{"compound": "BaLa2NiO5", "space_group": "P4/nmm", "method": "r2SCAN+U", "bulk modulus K [GPa]": 98}
{"compound": "Sb7P", "space_group": "R3m", "method": "r2SCAN+D4", "density ρ [g/cc]": 6.20, "energy relative to competing phases [meV atom⁻¹]": 58, "DOS(E_F) [per eV per atom]": 0.11}
{"compound": "Ba₂Pa₂Hf₂SbN₆", "space_group": "#139", "method": "r2SCAN+rVV10", "remark": "the magnetic order is undecided", "maximum on-site magnetic moment [Bohr magnetons]": 0.32, "net magnetization [T]": 0.05, "Fermi-level spin polarization magnitude [%]": 100, "energy of the lowest non-ferromagnetic order relative to the ferromagnetic state [meV per magnetic atom]": -0.9}
{"compound": "Ta₂Te₃Se", "space_group": "#8", "method": "r2SCAN+D4", "density ρ [g/cc]": 8.82, "energy relative to competing phases [meV atom⁻¹]": 34, "DOS(E_F) [per eV per atom]": 0.51}
{"compound": "W₁₈C₁₉", "space_group": "#174", "system": "(112̄0) facet", "method": "r2SCAN", "surface energy σ [J/m^2]": 3.34}
{"compound": "Bi₂ZnO₆", "space_group": "#136", "method": "r2SCAN", "cell volume per atom [Å3/atom]": 12.8}
{"compound": "Nb5Ge3B", "space_group": "Pnma", "system": "(031) surface", "method": "r2SCAN", "workfunction [eV]": 4.38}
{"compound": "Ta₇N₉", "space_group": "#71", "method": "r2SCAN", "bulk modulus K [GPa]": 290}
{"compound": "In₂Ti₂Mo₂N₃", "space_group": "#166", "method": "r2SCAN", "theoretical VBM–CBM gap [eV]": 0.00}
{"compound": "TiSiP", "space_group": "P4/nmm", "method": "r2SCAN", "E_f [eV/atom]": -0.70}
{"compound": "Mg₃HgS₂Cl₄", "space_group": "#12", "method": "r2SCAN", "cell volume per atom [Å3/atom]": 25.6}
{"compound": "MgVOsIr", "space_group": "F-43m", "system": "(311) surface", "method": "r2SCAN", "surface energy σ [J/m^2]": 2.88}
{"compound": "La₁₀Ir₂₃", "space_group": "#164", "method": "r2SCAN", "bulk modulus K [GPa]": 187}
{"compound": "Sc₃AlO₆", "space_group": "#206", "method": "r2SCAN", "cell volume per atom [Å3/atom]": 11.1}
{"compound": "Ti4PdZn", "space_group": "P4/mmm", "method": "r2SCAN+rVV10", "bulk modulus K [GPa]": 138}
{"compound": "(N₂O)(SO₂F₂)₃", "space_group": "#1", "method": "r2SCAN+rVV10", "E_f [eV/atom]": -1.38}
{"compound": "Rb₂AgVSe₄", "space_group": "#70", "system": "(001) facet", "method": "r2SCAN+rVV10", "IP [eV]": 4.49}
{"compound": "Ca6NiCu5As6", "space_group": "Amm2", "system": "(111) surface, no spin", "method": "r2SCAN", "surface energy σ [J/m^2]": 0.86}
{"compound": "YCoGa", "space_group": "Pnma", "method": "PBEsol", "net spin moment [μB/atom]": 0.00}
{"compound": "NbMoAs₂S₄", "space_group": "#2", "system": "(001) facet", "method": "r2SCAN", "workfunction [eV]": 6.17}
{"compound": "CaMgAlPN₄", "space_group": "#82", "system": "(110) facet", "method": "r2SCAN", "remark": "may be polar", "surface energy σ [J/m^2]": 2.20}
{"compound": "Ge₇PoO₁₆", "space_group": "#3", "system": "(012) facet", "method": "r2SCAN", "surface energy σ [J/m^2]": 0.79}
{"compound": "Ba₂CaZrH₂O₄", "space_group": "#127", "method": "r2SCAN", "modulus of rigidity (G) [GPa]": 55, "modulus of elasticity in tension [GPa]": 137}
{"compound": "Er₈AuAl₇O₂₄", "space_group": "#2", "method": "r2SCAN0", "remark": "4f moments left out", "net spin moment [μB/atom]": 0.00}